First-principles data

formula; symmetry; case; theory; net Bader charge of one oxygen atom located 2.0 Å from the centre of the defect [e]; net Bader charge of one oxygen atom located 2.1 Å from the centre of the defect [e]; net Bader charge of one oxygen atom located 2.6 Å from the centre of the defect [e]; net Bader charge of one oxygen atom located 2.7 Å from the centre of the defect [e]; net Bader charge of one hafnium atom located 2.8 Å from the centre of the defect [e]; 2-atom average of the O net atomic charge (Bader) at 3.0 Å from the defect center [e]
monoclinic HfO2; P21/c; Ca on Hf's site next to interstitial F, charge -3; r2SCAN meta-GGA; -1.27; -1.27; -1.35; -1.28; 2.64; -1.29